Within DD-PBE0 on HSE06 geometries, the complex formed by S substituting for O and Ca substituting for Hf (SO–CaHf) in monoclinic HfO<sub>2</sub> (P2<sub>1</sub>/c) (charge -1, spin 1/2, on the O site with 3 Hf at a mean 2.08 Å, about C1 symmetry, nucleus: Hf with 6 O at 2.03 to 2.20 Å and 1 S at 2.47 Å, 2.47 Å from the atom with the most spin) (remark: this charge is never the stable one) is found to have a net spin on the atom (in its Voronoi cell) of 0.000 electrons.

Within DD-PBE0 on HSE06 geometries, Cu substituting for Si (CuSi) in 3C-SiC (3C polytype, charge +1, spin 1, about C3v symmetry, nucleus: Cu with 4 C at 2.00 to 2.03 Å, part of the defect and with the most spin) is found to have a net spin on the atom (in its Voronoi cell) of 0.407 electrons.